First-principles data

crystal & space group & system & method & strain along the (0001) plane normal [%] \\
\hline
Mn$_3$Fe$_3$Sn$_2$ & P-6m2 & (0001) in-plane biaxial strain of +1.5% & DFT-PBE & -1.022 \\